DFT results

At the PBEsol level, In4 La1 Ru1 [Pmma, no. 51] shows a lowest zone-centre optic mode frequency (negative when imaginary) of 56.89 1/cm.